Calculated properties

SrNi2As2 (I4/mmm) / r2SCAN (remark: without LO-TO splitting) / ω_max(Γ): 237 cm⁻¹
In4SbP3 (P-43m) / PBEsol (remark: without LO-TO splitting) / ω_max(Γ): 297 cm⁻¹
ZrPtGe (F-43m) / LDA (remark: without LO-TO splitting) / ω_max(Γ): 217 cm⁻¹
W2Mo (P-3m1) / PBE (remark: without LO-TO splitting) / ω_max(Γ): 226 cm⁻¹
Pb4SSe3 (Pmmm) / PET-MAD-S 1.6 (machine-learned potential) (remark: without LO-TO splitting) / ω_max(Γ): 174 cm⁻¹
GaAlPSb (Pmm2), +2% biaxial strain in the (010) plane, other dimensions held / r2SCAN (remark: without LO-TO splitting) / ω_max(Γ): 378 cm⁻¹
anatase-type tin dioxide (I41/amd) / MACE-MPA-0 (machine-learned potential) (remark: without LO-TO splitting) / ω_max(Γ): 618 cm⁻¹; vs experimental value: SnO2 (rutile, P42/mnm): highest zone-centre phonon = 782 cm⁻¹ (single crystal, B2g, Raman active)
SnGeC14 (P-4m2), +0.5% equibiaxial strain in (001) / PBE (remark: without LO-TO splitting) / ω_max(Γ): 1179 cm⁻¹
ZrWGe2 (P-6m2) / PBE (remark: without LO-TO splitting) / ω_max(Γ): 262 cm⁻¹
gamma-MoC (P-6m2) / PET-MAD-S 1.6 (machine-learned potential) (remark: without LO-TO splitting) / ω_max(Γ): 538 cm⁻¹
tantalum disulfide (TaS2), two-dimensional (2D) nanosheet / r2SCAN (remark: without LO-TO splitting) / ω_max(Γ): 399 cm⁻¹
AlZr (P-6m2) / PBE (remark: without LO-TO splitting) / ω_max(Γ): 295 cm⁻¹